Simulation summary

| Formula | Space group | Case | Theory | Remark | Result |
|---|---|---|---|---|---|
| trigonal Hf6O | P-31c, No. 163 | C_O, 1/6 substitution | DFT (r2SCAN) | - | density of states within about 0.4 eV of the Fermi level 0.522 states/eV per atom |
| A15 Nb3Si | Pm-3n | - | DFT (r2SCAN) | doubtful: the average over energy may be far from the value at the Fermi level itself, and can even change the other way | density of states within about 0.4 eV of the Fermi level 0.995 states/eV per atom |
| BaTaO3 | Pm-3m | - | SCAN | - | density of states within about 0.4 eV of the Fermi level 0.234 states/eV per atom |
| NbW2S3Se3 | - | ultrathin sheet | r2SCAN+SOC | - | density of states within about 0.4 eV of the Fermi level 0.326 states/eV per atom |
| hexagonal NbMoN2 | P-6m2, No. 187 | - | DFT-PBE | - | density of states within about 0.4 eV of the Fermi level 0.417 states/eV per atom |
| Cu | Fm-3m | Pd substituting for Cu, 1 in 27 | DFT-PBEsol | - | density of states within about 0.4 eV of the Fermi level 0.269 states/eV per atom |
| monoclinic TiSn3Se8 | P2/m, No. 10 | - | PBE+D3(BJ) | - | density of states within about 0.4 eV of the Fermi level 0.371 states/eV per atom |
| NiAs-type PtBi | - | Sn_Bi, 25% Sn-doped | DFT-PBE | - | density of states within about 0.4 eV of the Fermi level 0.457 states/eV per atom |
| hexagonal KMo2AgC2 | P-6m2, No. 187 | - | revPBE | - | density of states within about 0.4 eV of the Fermi level 0.701 states/eV per atom |
| monoclinic Si8C7Ge | Pm, No. 6 | B_C (site 7 of 7), 14.3% B-doped | DFT-PBE | doubtful | density of states within about 0.4 eV of the Fermi level 0.052 states/eV per atom |
| β-LiPb | - | V_Li^{×}, calculated in a cell of 32 atoms | DFT-PBE | - | density of states within about 0.4 eV of the Fermi level 0.380 states/eV per atom |
| trigonal TaNbCN | P3m1, No. 156 | - | DFT (r2SCAN) | - | density of states within about 0.4 eV of the Fermi level 0.485 states/eV per atom |
| orthorhombic Si4C3Ge | Pmm2, No. 25 | Ga_Si (next to 2 C), 1/16 substitution | TPSS | - | density of states within about 0.4 eV of the Fermi level 0.071 states/eV per atom |
| trigonal BeCu3O4 | P3m1, No. 156 | - | DFT (r2SCAN) | - | density of states within about 0.4 eV of the Fermi level 0.778 states/eV per atom; largest spin moment on one atom 0.001 μB |
| Pt2GeSi | Pmn21 | - | LAK | - | density of states within about 0.4 eV of the Fermi level 0.225 states/eV per atom |
| monoclinic Ta2PdSe6 | C2/m, No. 12 | Pd_Ta^{×}, calculated in a cell of 27 atoms | rev-vdW-DF2 | - | density of states within about 0.4 eV of the Fermi level 0.294 states/eV per atom |